Computed values

crystal  space group  theory  remark  result
monoclinic CdH2Cl2  #12  r2SCAN+rVV10  -  computed least direct gap 4.70 eV
Sr2InGe  P21/m  r2SCAN  -  absorption of a small sphere in water (400 to 700 nm) 15 μm²/μm³; absorption of a small sphere in water (700 to 1350 nm) 5.3 μm²/μm³
orthorhombic LaMg6Cu6  #71  r2SCAN  -  reflectance (450 nm) 60 %; reflectance (550 nm) 66 %; reflectance (633 nm) 73 %; reflectance (650 nm) 74 %
KCuFeCl5  C2/c  r2SCAN+U+rVV10  -  energy above hull 49 meV/atom; density 2.85 g/cm³
tetragonal AgZnGa  #107  r2SCAN  -  width of hyperbolic range 0.00 eV; mean interband ε2 from 800 to 2500 nm 44
La2Rh3PtGa4  P-4m2  r2SCAN  -  permittivity at 633 nm (ε1) 0.99; permittivity at 633 nm (ε2) 16
tetragonal Mg5AgIn4  #123  r2SCAN  metallic, and in good metals electrons carry most of the heat  bulk over shear modulus 4.53; longitudinal sound speed 3.49 km/s; transverse sound speed 1.44 km/s; mean sound speed 1.63 km/s; Debye temperature 174 K; minimum lattice thermal conductivity 0.45 W/(m K)
tetragonal Ba3Y2O5F2  #139  HSE06  -  computed band gap 5.22 eV